[r2SCAN with semicore states] amorphous Ga-Zn oxide (Ga:Zn = 1:2), O atom (bonded to 2 Ga and 1 Zn at 1.83 to 1.96 Å), defect-free, quenched sample 4 (remark: such values missed their lab check; a learned potential made the glass): quadrupole coupling C_Q of ¹⁷O = 5.61 MHz
[HSE06 on r2SCAN geometries] amorphous In-Ga oxide (In:Ga = 2:1), O atom (bonded to 2 In and 1 Ga; 3.69 Å from the defect) at interstitial H (charge +1; as a hydroxyl; nearest metals In at 2.4 Å, In at 2.4 Å, In at 3.0 Å, Ga at 3.1 Å and Ga at 3.1 Å) (remark: such values missed their lab check; a learned potential made the glass; the sign means little, as η is near 1): quadrupole coupling C_Q of ¹⁷O = 4.98 MHz
[r2SCAN] gallium zinc oxide (amorphous, 2 Ga per 1 Zn), O atom (bonded to 3 Ga; 2.28 Å from the defect) at an O vacancy (charge +2; the missing O was bonded to 2 Ga and 2 Zn; nearest metals Ga at 2.1 Å, Zn at 2.2 Å, Ga at 2.4 Å, Ga at 3.5 Å and Zn at 3.5 Å) (remark: such values missed their lab check; a learned potential made the glass; includes a lasting rearrangement of the glass): quadrupole coupling C_Q of ¹⁷O = 4.20 MHz, field-gradient asymmetry η = 0.49
[LAK on r2SCAN geometries] amorphous phase of In-Ga-Zn-O with 1:4:1 cation stoichiometry, O atom (bonded to 1 In, 1 Ga and 1 Zn at 1.79 to 2.09 Å), defect-free quenched configuration #7 (remark: such values missed their lab check; a learned potential made the glass): quadrupole coupling C_Q of ¹⁷O = -4.64 MHz
[r2SCAN] amorphous phase of In-Ga-Zn-O with 1:2:1 cation stoichiometry, O atom (bonded to 1 Ga and 2 Zn; 2.89 Å from the defect) at an O vacancy (charge 0; the missing O was bonded to 1 In and 2 Ga; nearest metals Ga at 1.5 Å, Ga at 1.8 Å, In at 2.9 Å, In at 2.9 Å and Zn at 3.2 Å) (remark: such values missed their lab check; a learned potential made the glass): quadrupole coupling C_Q of ¹⁷O = 5.08 MHz, field-gradient asymmetry η = 0.63
[LAK on r2SCAN geometries] amorphous phase of In-Ga-Zn-O with 5:1:3 cation stoichiometry, O atom (bonded to 1 In, 1 Ga and 2 Zn at 1.88 to 2.25 Å), defect-free quenched configuration #6 (remark: such values missed their lab check; a learned potential made the glass): quadrupole coupling C_Q of ¹⁷O = -2.57 MHz
[LAK on r2SCAN geometries] amorphous phase of In-Ga-Zn-O with 1:3:6 cation stoichiometry, O atom (bonded to 2 Ga and 2 Zn; 3.66 Å from the defect) at an O vacancy (charge 0; the missing O was bonded to 1 Ga and 3 Zn; nearest metals Zn at 1.5 Å, Ga at 2.2 Å, Zn at 2.4 Å, Zn at 2.6 Å and Ga at 3.1 Å) (remark: such values missed their lab check; a learned potential made the glass; it may ionize in a larger cell): quadrupole coupling C_Q of ¹⁷O = 3.56 MHz
[r2SCAN] amorphous InGaZnO4 of low density (5.24 g/cm³), O atom (bonded to 1 In, 1 Ga and 1 Zn; to 2 In, 1 Ga and 1 Zn without the defect; 2.91 Å from the defect) at interstitial H (charge +1; as a hydroxyl; nearest metals Ga at 2.4 Å, In at 2.6 Å, Zn at 2.7 Å, Ga at 2.9 Å and Zn at 3.4 Å) (remark: such values missed their lab check; a learned potential made the glass): quadrupole coupling C_Q of ¹⁷O = 4.11 MHz, field-gradient asymmetry η = 0.09
[LAK on r2SCAN geometries] amorphous In-Ga-Zn oxide (In:Ga:Zn = 3:1:1), O atom (bonded to 3 In and 1 Zn at 1.90 to 2.35 Å), defect-free, quenched sample 7 (remark: such values missed their lab check; a learned potential made the glass; the sign means little, as η is near 1): quadrupole coupling C_Q of ¹⁷O = 3.01 MHz
[HSE06 on r2SCAN geometries] indium zinc oxide (amorphous, 1 In per 1 Zn), O atom (bonded to 3 In and 1 Zn; 3.84 Å from the defect) at interstitial H (charge -1; as a hydroxyl; nearest metals Zn at 2.5 Å, Zn at 2.5 Å, In at 2.6 Å, In at 2.9 Å and In at 3.1 Å) (remark: such values missed their lab check; a learned potential made the glass; it may ionize in a larger cell; metals trap two of the electrons, and in HSE06 such forms are almost never as stable as charge +1; includes a lasting rearrangement of the glass; the sign means little, as η is near 1): quadrupole coupling C_Q of ¹⁷O = 2.08 MHz
[LAK on r2SCAN geometries] indium gallium oxide (amorphous, 3 In per 1 Ga), O atom (bonded to 2 In and 1 Ga; to 3 In and 1 Ga without the defect; 3.39 Å from the defect) at interstitial H (charge +1; as a hydroxyl; nearest metals Ga at 2.4 Å, In at 2.6 Å, In at 2.7 Å, In at 2.8 Å and In at 3.1 Å) (remark: such values missed their lab check; a learned potential made the glass): quadrupole coupling C_Q of ¹⁷O = 3.03 MHz
[HSE06 on r2SCAN geometries] indium gallium oxide (amorphous, 1 In per 5 Ga), O atom (bonded to 1 In and 2 Ga; 3.31 Å from the defect) at an O vacancy (charge 0; the missing O was bonded to 3 Ga; nearest metals Ga at 1.5 Å, Ga at 1.7 Å, Ga at 1.9 Å, Ga at 3.6 Å and Ga at 3.6 Å) (remark: such values missed their lab check; a learned potential made the glass): quadrupole coupling C_Q of ¹⁷O = 6.14 MHz
[LAK on r2SCAN geometries] amorphous Ga2O3, O atom (bonded to 3 Ga at 1.85 to 1.96 Å), defect-free, quenched sample 5 (remark: such values missed their lab check; a learned potential made the glass): quadrupole coupling C_Q of ¹⁷O = 4.69 MHz
[r2SCAN] indium zinc oxide (amorphous, 1 In per 5 Zn), O atom (bonded to 4 Zn; 2.81 Å from the defect) at interstitial H (charge -1; as a hydroxyl; nearest metals Zn at 2.3 Å, Zn at 2.3 Å, Zn at 2.5 Å, Zn at 2.5 Å and In at 2.6 Å) (remark: such values missed their lab check; a learned potential made the glass; it may ionize in a larger cell; metals trap two of the electrons, and in HSE06 such forms are almost never as stable as charge +1): quadrupole coupling C_Q of ¹⁷O = -0.83 MHz, field-gradient asymmetry η = 0.59
[LAK on r2SCAN geometries] amorphous In-Ga-Zn oxide (In:Ga:Zn = 2:3:1), O atom (bonded to 1 In, 1 Ga and 2 Zn at 1.97 to 2.28 Å), defect-free, quenched sample 6 (remark: such values missed their lab check; a learned potential made the glass): quadrupole coupling C_Q of ¹⁷O = -2.83 MHz
[LAK on r2SCAN geometries] amorphous phase of In-Ga-Zn-O with 2:1:1 cation stoichiometry, O atom (bonded to 3 In and 1 Zn; 3.47 Å from the defect) at an O vacancy (charge +2; the missing O was bonded to 2 In and 1 Ga; nearest metals In at 2.0 Å, In at 2.3 Å, Ga at 2.5 Å, In at 3.1 Å and In at 3.4 Å) (remark: such values missed their lab check; a learned potential made the glass; includes a lasting rearrangement of the glass): quadrupole coupling C_Q of ¹⁷O = -2.77 MHz
[LAK on r2SCAN geometries] indium zinc oxide (amorphous, 2 In per 1 Zn), O atom (bonded to 3 In and 1 Zn; 3.14 Å from the defect) at interstitial H (charge +1; as a hydroxyl; nearest metals Zn at 2.4 Å, In at 2.6 Å, In at 2.8 Å, In at 2.8 Å and In at 3.4 Å) (remark: such values missed their lab check; a learned potential made the glass; includes a lasting rearrangement of the glass; the sign means little, as η is near 1): quadrupole coupling C_Q of ¹⁷O = 3.31 MHz
[LAK on r2SCAN geometries] gallium zinc oxide (amorphous, 5 Ga per 1 Zn), O atom (bonded to 3 Ga; to 2 Ga without the defect; 2.82 Å from the defect) at an O vacancy holding one H (charge +1; as H on metal; the missing O was bonded to 3 Ga; nearest metals Ga at 1.6 Å, Ga at 1.9 Å, Ga at 3.0 Å, Ga at 3.2 Å and Ga at 3.6 Å) (remark: such values missed their lab check; a learned potential made the glass; includes a lasting rearrangement of the glass): quadrupole coupling C_Q of ¹⁷O = 6.21 MHz
[r2SCAN] indium gallium oxide (amorphous, 1 In per 1 Ga), O atom (bonded to 1 In and 2 Ga; 2.98 Å from the defect) at an O vacancy (charge 0; the missing O was bonded to 2 In and 1 Ga; nearest metals Ga at 1.6 Å, In at 2.0 Å, In at 2.3 Å, In at 3.6 Å and In at 3.7 Å) (remark: such values missed their lab check; a learned potential made the glass): quadrupole coupling C_Q of ¹⁷O = 6.19 MHz, field-gradient asymmetry η = 0.30
[LAK on r2SCAN geometries] gallium zinc oxide (amorphous, 1 Ga per 1 Zn), O atom (bonded to 2 Ga and 1 Zn; 3.11 Å from the defect) at interstitial H (charge -1; as a hydroxyl; nearest metals Ga at 2.3 Å, Zn at 2.4 Å, Zn at 2.6 Å, Zn at 2.7 Å and Zn at 2.9 Å) (remark: such values missed their lab check; a learned potential made the glass; metals trap two of the electrons): quadrupole coupling C_Q of ¹⁷O = 4.72 MHz
[LAK on r2SCAN geometries] amorphous In-Ga-Zn oxide (In:Ga:Zn = 2:1:3), O atom (bonded to 2 In and 1 Ga; 2.96 Å from the defect) at an O vacancy (charge 0; the missing O was bonded to 2 In and 1 Zn; nearest metals In at 2.0 Å, Zn at 2.3 Å, In at 2.6 Å, Zn at 2.6 Å and In at 3.0 Å) (remark: such values missed their lab check; a learned potential made the glass; it may ionize in a larger cell; the sign means little, as η is near 1): quadrupole coupling C_Q of ¹⁷O = 4.66 MHz
[HSE06 on r2SCAN geometries] amorphous In-Zn oxide (In:Zn = 1:2), O atom (bonded to 3 In and 1 Zn; to 3 In without the defect; 3.51 Å from the defect) at interstitial H (charge +1; as a hydroxyl; nearest metals Zn at 2.3 Å, In at 2.5 Å, In at 2.6 Å, In at 2.8 Å and In at 2.9 Å) (remark: such values missed their lab check; a learned potential made the glass): quadrupole coupling C_Q of ¹⁷O = 3.88 MHz
[LAK on r2SCAN geometries] amorphous In-Ga-Zn oxide (In:Ga:Zn = 3:2:1), O atom (bonded to 2 In and 1 Ga; 3.23 Å from the defect) at an O vacancy (charge +2; the missing O was bonded to 1 In, 1 Ga and 2 Zn; nearest metals In at 2.2 Å, Zn at 2.3 Å, Ga at 2.5 Å, Zn at 2.6 Å and In at 3.6 Å) (remark: such values missed their lab check; a learned potential made the glass; includes a lasting rearrangement of the glass): quadrupole coupling C_Q of ¹⁷O = 3.89 MHz
[HSE06 on r2SCAN geometries] amorphous phase of In-Ga-Zn-O with 2:1:2 cation stoichiometry, O atom (bonded to 1 In and 3 Zn; 3.35 Å from the defect) at interstitial H (charge -1; as H on metal; nearest metals Zn at 1.6 Å, In at 1.9 Å, Ga at 3.4 Å, Zn at 3.5 Å and Zn at 3.5 Å) (remark: such values missed their lab check; a learned potential made the glass; usually not the lowest form at this charge; the sign means little, as η is near 1): quadrupole coupling C_Q of ¹⁷O = -3.40 MHz
[HSE06 on r2SCAN geometries] amorphous phase of In-Ga-Zn-O with 5:1:6 cation stoichiometry, O atom (bonded to 1 In, 1 Ga and 2 Zn; 3.32 Å from the defect) at an O vacancy holding one H (charge +1; as H on metal; the missing O was bonded to 4 Zn; nearest metals Zn at 1.9 Å, Zn at 1.9 Å, Zn at 1.9 Å, Zn at 2.2 Å and Ga at 3.4 Å) (remark: such values missed their lab check; a learned potential made the glass): quadrupole coupling C_Q of ¹⁷O = 2.47 MHz
[r2SCAN with semicore states] indium zinc oxide (amorphous, 5 In per 1 Zn), O atom (bonded to 3 In and 1 Zn at 1.95 to 2.19 Å), defect-free quenched configuration #5 (remark: such values missed their lab check; a learned potential made the glass): quadrupole coupling C_Q of ¹⁷O = -0.84 MHz
[LAK on r2SCAN geometries] indium gallium oxide (amorphous, 1 In per 2 Ga), O atom (bonded to 1 In and 3 Ga; 2.80 Å from the defect) at interstitial H (charge -1; as H on metal; nearest metals Ga at 1.7 Å, In at 2.1 Å, Ga at 2.5 Å, Ga at 3.1 Å and Ga at 3.4 Å) (remark: such values missed their lab check; a learned potential made the glass; usually not the lowest form at this charge): quadrupole coupling C_Q of ¹⁷O = 1.28 MHz